DFT results

* Si(001)-(2×1):H surface (termination intact outside the sites involved), band of the Si-H stretch of SiH bonded to three Si (2 modes per cell) at the reacting site after the step Cl* + H* → HCl(g) (with one atom from each of two neighbouring top atoms that aren't dimerised (SiH-Cl and SiH-H); each site atom also has an outer H), computational cell 2.4 nm² in area: r²SCAN+rVV10 (remark: the product may have lower forms) mean length of the bonds involved in the stretch 1.493 angstrom, longitudinal Cartesian force constant between the bonded atoms 16.1 eV/Å²
* amorphous SiO$_2$ with 4.1 OH/nm², band of the O-C stretch of CH3 bonded to O (mixed with the antisymmetric Si-O stretch of O bonded to two Si; the lower in wavenumber of 2 such; one mode per cell) at the reacting site after the step O-H* + SiPh(OMe)3 → O-SiPh(OMe)2* + MeOH, computational cell 1.5 nm² in area: PBEsol (remark: one small patch, and a learned potential made the glass; the product may have lower forms) mean length of the bonds involved in the stretch 1.439 angstrom